DFT results

formula	symmetry	system	method	remark	result
LaTeO4F	C2/m	(110) surface, 11.8 Å film	HSE	-	electron affinity 4.81 eV
LaO8RuSr3Zn	Amm2	-	HSE	-	calculated band gap 2.50 eV
SnTiNb2S8 (tin titanium niobium sulfide)	C2	-	r²SCAN+D3(BJ)	-	density of states within about 0.4 eV of the Fermi level 0.428 states/eV per atom
Cu4GaTe5 (copper gallium telluride)	Cm	-	GGA-PBEsol	-	density of states within about 0.4 eV of the Fermi level 0.508 states/eV per atom
Mg2AgGaSe4	I-42m	-	r²SCAN	-	shear modulus (Hill average) 17.71 GPa; Young's modulus (Hill average) 47.80 GPa; elastic constant C11 69.33 GPa; elastic constant C12 46.33 GPa; elastic constant C13 45.71 GPa; elastic constant C33 62.58 GPa
VTe2 (vanadium telluride)	R3m	nanosheet, 1L	r²SCAN+D3(BJ)+SOC	-	largest spin moment on one atom 1.236 μB; largest orbital moment on one atom, in size 0.015 μB
intermetallic LaGa6Al	P4/mmm	substitutional Sn on the Ga site (next to 2 Al and 3 Ga), on 1 of 24 sublattice sites	WC	doubtful: it includes the strain energy of another functional's geometry	substitution energy 0.50 eV
YZr3N4 (yttrium zirconium nitride)	Cmmm	neutral Zr vacancy (site 1 of 2), cell size N_atoms = 32	r²SCAN	-	density of states within about 0.4 eV of the Fermi level 0.224 states/eV per atom
Y2ZnGa3	P3m1	-	GGA-PBEsol	-	volume 19.4 Å³ per atom
intermetallic Ba4Rh2AuZn(11-20) surface	P-6m2	t_film = 6.8 Å	LDA	doubtful	density of states within about 0.2 eV of the Fermi level 0.493 states/eV per atom
ScNb2Si2	P4/mbm	neutral Si vacancy, 30-atom cell	r²SCAN+D3(BJ)+SOC	-	density of states within about 0.4 eV of the Fermi level 0.619 states/eV per atom
TiRuSi (titanium ruthenium silicide)	Pnma	(100) face, t_film = 12.1 Å	r²SCAN+SOC	-	work function 4.63 eV
CdZnSe2 (cadmium zinc selenide)	I-42d	substitutional Sb on the Se site, on 1 of 16 sublattice sites	GGA-PBEsol	-	calculated gap between filled and empty levels 0.000 eV
intermetallic Ag3Sn	-	slab cut parallel to the (0001) plane, thickness of about 7 Å, with substitution of the outermost Sn by In	r²SCAN+rVV10	doubtful	density of states within about 0.2 eV of the Fermi level 0.503 states/eV per atom
Y4CNS2	P2/m	-	LDA	-	density of states within about 0.4 eV of the Fermi level 0.231 states/eV per atom
intermetallic TiNb2V(110) surface	F-43m	t_film = 4.5 Å	PBEsol+SOC	doubtful: it includes the strain energy of another functional's geometry	surface energy 2.22 J/m²
AuInTe2	I-42m	(001) surface, 6.9 Å film	r²SCAN+SOC	-	electron affinity 4.06 eV
Cs2TlSb (cesium thallium antimonide)	Imm2	substitutional As on the Sb site, on 1 of 9 sublattice sites	HSE	doubtful	calculated widest gap near the Fermi level 0.557 eV; calculated gap between filled and empty levels 0.557 eV
CaIrO3-type GeMgO3	-	substitutional Nb on the Ge site, on 1 of 6 sublattice sites	r²SCAN	-	net spin moment of the cell 1 μB; largest spin moment on one atom 0.496 μB
Sr2MnSi2O7	P-421m	neutral Si-on-Mn antisite, 48-atom cell	r²SCAN	doubtful: the moment doesn't fit the electron count, so bands are partly filled on this k-mesh	net spin moment of the cell 14.23 μB; largest spin moment on one atom 4.207 μB
HfZrTiTe6	P3m1	Bi substituting for Hf, 1 in 4	r²SCAN+D3(BJ)	-	substitution energy 3.24 eV
intermetallic Fe8Pt4NiPd	Amm2	-	EAM (force field)	doubtful: it relaxed to a cell whose proportions differ from the given one's by over 8%	shear modulus (Hill average) 53.09 GPa; Young's modulus (Hill average) 145.6 GPa; highest zone-centre vibration of the computed cell 323.4 cm⁻¹; energy of mixing from Fe4Pt2Ni and Fe4Pt2Pd in the I4mm structure 12.02 meV/atom; Poisson's ratio (Hill average) 0.371; longitudinal speed of sound in a polycrystal 4.405 km/s
MoReSe4	Pmmn	-	rVV10	-	density of states within about 0.4 eV of the Fermi level 0.435 states/eV per atom; shear modulus (Hill average) 27.65 GPa; Young's modulus (Hill average) 69.26 GPa; Poisson's ratio (Hill average) 0.253
Ga2GeLaSi	P3m1	-	PET-OMat-S (machine-learned potential)	-	volume 22.7 Å³ per atom
Mg3Nb6O11	P-3m1	As substituting for O (next to 1 Mg and 3 Nb), 1 in 22	HSE	-	substitution energy 6.24 eV
Rb2NaScBr6 (rubidium sodium scandium bromide)	I4/m	substitutional S on the Br site (2-fold site), on 1 of 30 sublattice sites	r²SCAN	-	substitution energy 2.81 eV
FeLi2O4Si	Pmn2_1	substitutional Cu on the Fe site, on 1 of 4 sublattice sites	GGA-PBEsol	-	calculated gap between filled and empty levels 0.000 eV
intermetallic Pt2AgZn2(100) surface	P4/mbm	t_film = 7.3 Å	PET-OMat-S (machine-learned potential)	-	surface energy 1.38 J/m²
intermetallic Ca3La3Pd4	C2	-	r²SCAN	-	density of states within about 0.4 eV of the Fermi level 0.726 states/eV per atom
intermetallic TiWCoPt	Pmmm	-	r²SCAN	-	density of states within about 0.4 eV of the Fermi level 0.821 states/eV per atom
Ta2NbIn2Se6 (tantalum niobium indium selenide)	R32	(10-11) face, t_film = 15.2 Å	r²SCAN	-	mean distance to the nearest neighbour 2.635 Å; distance between the film's outermost nuclei 14.92 Å; shortest distance between two atoms 2.452 Å
ScCuSSe	C2/m	(110) surface, 10.7 Å film	TASK	-	calculated smallest direct gap 1.852 eV